Compound	Symmetry	Case	Functional	Result
PuIr₃B₂	P6/mmm, hexagonal	(0001)-plane biaxial strain: +1.6%	MGGAC	net magnetization 0.9 μ_B/atom
MgCd5ZnTe7	R3m	-2% uniaxial strain along [11-20]	DFT-PBEsol	V/N 33 Å3/atom
Zn4SSe3	Pmm2	-	MACE-MPA-0 (machine-learned potential)	bulk modulus K 60 GPa
YPt₂Ni	P4/mmm, tetragonal	-	DFT-PBEsol	electronic density of states near the Fermi level (within about 0.2 eV) 0.790 states/eV per atom; average v_F 3.171 10⁵ m/s; spin polarization near the Fermi level -32.29 %; isotropic shear modulus μ (Hill approximation) 79.99 GPa; E_VRH 208.6 GPa; elastic stiffness constant C11 253.1 GPa